Simulation summary

compound  space group  method  formation energy [eV/atom]
K2NiF4-type Ca2GeO4  I4/mmm  r2SCAN  -2.70
Ba₂CdH₆  P-3m1, trigonal  HSE06  -0.36